Task: estimate the GGA-PBE result for beta-Ge3N4 (ε_biax = -0.5% in the (0001) plane).
Answer: strain normal to the (0001) plane 0.240 %

Task: estimate the GGA-PBEsol result for the magnesium bismuth titanium oxide MgBi2TiO6 (space group R-3) (ε_biax = +3% in the (0001) plane).
Answer: strain normal to the (0001) plane -1.265 %